Calculated properties

Task: estimate the hybrid DFT (HSE06) result for CaGeO3 wollastonite in P-1.
Answer: calculated E_g 5.4 eV

Q: What does the study of a defect (r2SCAN, against HSE06's band edges) give for Fe on Zn's site in Zn3TeS2 in Cc?
A: The defect formation enthalpy at mid-gap E_F under the growth conditions most favourable to the defect is 0.23 eV.

Task: estimate the r2SCAN+rVV10 result for a Sn5Te7(001) slab in C2/m.
Answer: surface energy σ 0.2 J/m2

Q: What does DFT (r2SCAN) give for YPt2Zn9 in I41/amd?
A: The volume per atom is 16 A^3/atom.

Task: estimate the r2SCAN+D4 result for a Ta2Se(001) slab in P4/nmm.
Answer: surface energy σ 0.2 J/m2

Task: estimate the DFT (r2SCAN) result for a CoNi8(01-11) slab in P-3m1.
Answer: E_vac − E_F 4.7 eV

Q: What does hybrid DFT (HSE06) give for NaSrSnNbO6 in P21?
A: The calculated minimum direct band gap is 5.09 eV and the calculated fundamental gap including spin–orbit effects is 5.04 eV.

Task: estimate the r2SCAN+rVV10 result for a Sb14Te13Se8(0001) slab in R-3.
Answer: surface energy σ 0.2 J/m2

Q: What does DFT (r2SCAN) give for ErAgPb in P-62m?
A: The density is 11.12 g/cm^3, the decomposition energy ΔE_d (compound minus competing phases) is 22 meV per atom and the D(E_F) is 0.12 per eV per atom.

Q: What does DFT (r2SCAN) give for Y2Zn2Ga3 in Cmcm?
A: The bulk modulus K is 84 GPa.

Q: What does DFT (r2SCAN) give for MoSi15(CN2)8N16 in P1?
A: The calculated E_g is 1.7 eV.

Task: estimate the r2SCAN+U result for Ca2MoO4 in Pbca.
Answer: magnetic moment per atom 0.0 μ_B/atom